First-principles data

formula; space group; method; result
TlCdI2Cl; Amm2; r2SCAN; "density 5.54 g/cm³; energy above competing phases 48 meV/atom; cohesive energy 2.29 eV/atom"
cadmium germanium nitride (CdGeN2); #33; r2SCAN+D4; volume 13.0 Å³/atom
Sr2CrOsO6; #126; r2SCAN+U; energy of formation -2.47 eV/atom
Yb2TiS4; #65; r2SCAN; net moment 0.00 μB/atom